Calculated properties

| compound | space group | system | functional | energy of the cheapest swap of two unlike atoms [eV] |
|---|---|---|---|---|
| Ag2MgSe4Si | #82 | - | HSE06 hybrid DFT | 0.33 |
| Fe6SiSn2 | #189 | elements: metals | r2SCAN meta-GGA | 0.59 |
| Fe3Al8 | C2/c | - | r2SCAN meta-GGA | 1.38 |
| Mo2Si | I4/mcm | - | r2SCAN meta-GGA | 3.54 |
| Ag2O4Te | #15 | - | r2SCAN meta-GGA | 2.69 |
| HfO4Si | #141 | - | r2SCAN meta-GGA | 8.00 |
| AgAsSe2 | R-3m | - | r2SCAN meta-GGA | -0.16 |
| CoGaMn | #107 | - | r2SCAN meta-GGA | 0.55 |
| Ag2Bi2Ca | #63 | - | r2SCAN meta-GGA | 0.39 |
| Heusler Co2SnZr | - | - | r2SCAN meta-GGA | 2.88 |
| L12 GeMn3 | #221 | - | r2SCAN meta-GGA | 1.11 |
| orthorhombic GeMnNi | #62 | - | r2SCAN meta-GGA | 1.11 |